{"formula": "Pt11In5", "sg": "P2/m, monoclinic", "xc": "r2SCAN", "density of states at the Fermi energy [per eV per atom]": 0.44}
{"formula": "Cr2CoB2", "sg": "Immm, orthorhombic", "xc": "r2SCAN", "density of states at the Fermi energy [per eV per atom]": 0.83}
{"formula": "Cr2C", "sg": "P-31m, trigonal", "xc": "r2SCAN", "density of states at the Fermi energy [per eV per atom]": 0.27}
{"formula": "Ca3Au2In9", "sg": "Immm, orthorhombic", "xc": "r2SCAN", "density of states at the Fermi energy [per eV per atom]": 0.28}
{"formula": "La3NiPt2Sn3", "sg": "P-62m", "xc": "r2SCAN", "density of states at the Fermi energy [per eV per atom]": 0.32}
{"formula": "Li3Ca2YbPb3", "sg": "P-6m2, hexagonal", "xc": "r2SCAN", "density of states at the Fermi energy [per eV per atom]": 0.58}
{"formula": "Cu3Cr4Ti2Se12", "sg": "C2/c", "xc": "r2SCAN", "density of states at the Fermi energy [per eV per atom]": 0.24}
{"formula": "Pd3Bi2Sb2", "sg": "C2/m, monoclinic", "xc": "r2SCAN", "density of states at the Fermi energy [per eV per atom]": 0.40}